Calculated properties

crystal, case, functional, remark, energy change on moving the solute from a substitutional site in bulk Mo to the segregation site [eV]
indium at the Σ13 (431)[-111] symmetric tilt boundary of body-centered cubic Mo, "substituted for the most compressed Mo atom, one solute atom per 1.01 nm² of grain boundary", r2SCAN meta-GGA, this method missed its lab check, -0.13